Simulation summary

With r2SCAN+rVV10, we obtain for an unsupported 5-cation-layer HfO₂ (101) slab cleaved from the tetragonal P42/nmc phase (3 adsorbed H₂O per face per 45 Å² surface unit cell, indices based on a 3.6 × 3.6 × 5.2 Å unit cell) (remark: not checked against measurements; it may have no barrier to the lower form; only metastable) a surface stress along the cell's 7.13 Å edge (positive if tensile) of 0.23 N/m, a surface stress perpendicular to the cell's 7.13 Å edge (positive if tensile) of 2.47 N/m and a magnitude of the shear surface stress along the cell's 7.13 Å edge of 0.93 N/m.